a-InGaZnO4 at a low density of 4.75 g/cm³, O atom (bonded to 1 In and 2 Ga; 3.53 Å from the defect) at interstitial H (charge -1; as H on metal; nearest metals Zn at 1.7 Å, In at 1.8 Å, Zn at 2.9 Å, In at 3.2 Å and Ga at 3.3 Å)
functional: LAK on r²SCAN geometries
remark: such values missed their lab check; a learned potential made the glass; usually not the lowest form at this charge
¹⁷O QCC (C_Q): 4.87 MHz